Computed values

At the BEEF-vdW level, Ta substituting for Zr (site 4 of 6) in Zr10IrSb5 [C2] (1 in 20) shows a substitution energy of 1.24 eV. At the PBEsol level, a Zn dopant on an Al site (Zn_Al) (site 7 of 8) in ordered AlP0.125As0.375Sb0.5 [Pm] (1 of 16 replaced) (remark: doubtful) shows a substitution energy of 0.47 eV. According to r2SCAN, a neutral vacancy on the Hg sublattice (V_Hg) (site 1 of 7) in Hg7Se3Te4 [Cm] (42-atom cell, chemical potentials of the pure elements) has a defect formation energy of 1.73 eV. According to optB88-vdW, a Ru dopant on an In site (Ru_In) in GaInS3 [P61] (1 of 6 replaced) (remark: doubtful: it includes the strain energy of another functional's geometry) has a substitution energy of 1.86 eV. According to r2SCAN, a neutral vacancy on the Tl sublattice (V_Tl) (site 1 of 2) in FrI4Tl3 [Cmmm] (calculated in a cell of 32 atoms) has a mean outward shift of the defect site's first shell of neighbours of -0.021 Å and a largest shift of a host atom of 0.137 Å. According to HISS, CdZn2S3 [Imm2] has a calculated smallest direct gap of 3.235 eV. According to r2SCAN, a (101) slab of Ba4CuZn [P4/mmm] (11.5 Å thick layer) has a work function of 2.44 eV. According to PET-OMat-S (machine-learned potential), a Br dopant on a Se site (Br_Se) in InPd5Se [P4/mmm] (1 of 4 replaced) has a substitution energy of 1.51 eV. According to SevenNet-l3i5 (machine-learned potential), a neutral vacancy on the Si sublattice (V_Si) (site 3 of 4) in CaSi8Y3 [P-4m2] (24-atom cell, chemical potentials of the pure elements) (remark: doubtful: it relaxed to a cell whose proportions differ from the given one's by over 8%) has a defect formation energy of -0.30 eV. According to MS-PBEl, a (100) slab of AgPd4Sn [C2/m] (16.8 Å thick layer) has a density of states within about 0.2 eV of the Fermi level of 0.473 states/eV per atom. According to PBEsol, a (110) slab of S5Sc6 [C2/m] (10.3 Å thick layer) has a work function of 2.93 eV. According to r2SCAN, CoFe5Pt4 [Pmmm] has a volume of 13.5 Å³/atom.